Simulation summary

N_{i} diffusion in Ir (Fm-3m) was studied in PBEsol on rescaled r2SCAN geometries (remark: the same calculation in r2SCAN missed its lab check on diffusivities), where its activation barrier for 3D migration neglecting zero-point vibrational energy equals 2.17 eV and its ZPE-corrected 3D migration barrier (ZPE from r2SCAN) equals 2.13 eV.
Within RPBE on rescaled r2SCAN geometries, C_{i} diffusion in PtAl2 (Fm-3m) (remark: not checked against measurements; a lower, broken-up form of the interstitial isn't counted) is found to have an activation barrier for 3D migration neglecting zero-point vibrational energy of 0.91 eV and a ZPE-corrected 3D migration barrier (ZPE from r2SCAN) of 0.88 eV.
Within RPBE on rescaled r2SCAN geometries, N_{i} diffusion in AuAl2 (Fm-3m) (remark: not checked against measurements) is found to have an activation barrier for 3D migration neglecting zero-point vibrational energy of 0.32 eV and a ZPE-corrected 3D migration barrier (ZPE from r2SCAN) of 0.30 eV.
O_{i} diffusion in CoSi (P2_13) was studied in RPBE on rescaled r2SCAN geometries (remark: not checked against measurements), where its activation barrier for 3D migration neglecting zero-point vibrational energy equals 0.88 eV and its ZPE-corrected 3D migration barrier (ZPE from r2SCAN) equals 0.85 eV.
Within DFT-r2SCAN, F_{i} diffusion in Ru (P6_3/mmc) (remark: not checked against measurements; reaching this path from the most stable site may cost more) is found to have an activation barrier for 3D migration neglecting zero-point vibrational energy of 0.96 eV and an activation barrier for 3D migration including zero-point vibrational energy of 0.93 eV.
Within r2SCAN+rVV10 on rescaled r2SCAN geometries, H migration by the interstitial mechanism in TiB2 (P6/mmm) (remark: not checked against measurements) is found to have an activation barrier for 3D migration neglecting zero-point vibrational energy of 1.56 eV and a ZPE-corrected 3D migration barrier (ZPE from r2SCAN) of 1.58 eV.
Within r2SCAN+rVV10 on rescaled r2SCAN geometries, H_{i} diffusion in TiAl (P4/mmm) (remark: not checked against measurements; run without spin, though r2SCAN would give the crystal moments) is found to have an activation barrier for 3D migration neglecting zero-point vibrational energy of 0.87 eV and a ZPE-corrected 3D migration barrier (ZPE from r2SCAN) of 0.88 eV.
P_{i} diffusion in CuAl2 (I4/mcm) was studied in PBEsol on rescaled r2SCAN geometries (remark: not checked against measurements), where its activation barrier for 3D migration neglecting zero-point vibrational energy equals 1.29 eV and its ZPE-corrected 3D migration barrier (ZPE from r2SCAN) equals 1.28 eV.
Within r2SCAN+rVV10 on rescaled r2SCAN geometries, C_{i} diffusion in TiAl3 (I4/mmm) (remark: not checked against measurements) is found to have an activation barrier for 3D migration neglecting zero-point vibrational energy of 2.33 eV and a ZPE-corrected 3D migration barrier (ZPE from r2SCAN) of 2.30 eV.
N migration by the interstitial mechanism in NiSi (Pnma) was studied in PBEsol on rescaled r2SCAN geometries (remark: not checked against measurements; one hop wasn't confirmed by a DFT saddle, so a barrier may be higher; reaching this path from the most stable site may cost more), where its activation barrier for 3D migration neglecting zero-point vibrational energy equals 1.03 eV and its ZPE-corrected 3D migration barrier (ZPE from r2SCAN) equals 1.00 eV.
H_{i} diffusion in Ti2AlN (P6_3/mmc) was studied in PBEsol on rescaled r2SCAN geometries (remark: not checked against measurements), where its activation barrier for 3D migration neglecting zero-point vibrational energy equals 2.91 eV and its ZPE-corrected 3D migration barrier (ZPE from r2SCAN) equals 3.01 eV.
Within r2SCAN+rVV10 on rescaled r2SCAN geometries, F_{i} diffusion in Cu (Fm-3m) (remark: not checked against measurements) is found to have an activation barrier for 3D migration neglecting zero-point vibrational energy of 0.23 eV and a ZPE-corrected 3D migration barrier (ZPE from r2SCAN) of 0.22 eV.
P_{i} diffusion in NiAl (Pm-3m) was studied in r2SCAN+rVV10 on rescaled r2SCAN geometries (remark: not checked against measurements), where its activation barrier for 3D migration neglecting zero-point vibrational energy equals 0.17 eV and its ZPE-corrected 3D migration barrier (ZPE from r2SCAN) equals 0.15 eV.
H migration by the interstitial mechanism in NbN (P-6m2) was studied in PBEsol on rescaled r2SCAN geometries (remark: not checked against measurements), where its activation barrier for 3D migration neglecting zero-point vibrational energy equals 2.17 eV and its ZPE-corrected 3D migration barrier (ZPE from r2SCAN) equals 2.18 eV.
H_{i} diffusion in MoC (P-6m2) was studied in r2SCAN+rVV10 on rescaled r2SCAN geometries (remark: not checked against measurements; one hop wasn't confirmed by a DFT saddle, so a barrier may be higher), where its activation barrier for 3D migration neglecting zero-point vibrational energy equals 1.19 eV and its ZPE-corrected 3D migration barrier (ZPE from r2SCAN) equals 1.21 eV.
Cl_{i} diffusion in Pd (Fm-3m) was studied in RPBE on rescaled r2SCAN geometries (remark: not checked against measurements; run without spin, though r2SCAN would give the crystal moments), where its activation barrier for 3D migration neglecting zero-point vibrational energy equals 0.31 eV and its ZPE-corrected 3D migration barrier (ZPE from r2SCAN) equals 0.30 eV.